First-principles data

Calculations on TmMg5Tl3 [#107] with DFT-r2SCAN (remark: 4f moments left out) yield a largest atomic magnetic moment of 0.16 μB, a magnetization of 0.02 T, a magnitude of the spin polarization at the Fermi level of 2 % and an energy gain of the FM state over the most stable alternative spin configuration of 11 meV per magnetic atom. Calculations on CaAl2Se4 [#97] with HSEsol yield a formation energy from the elements of -1.35 eV atom⁻¹.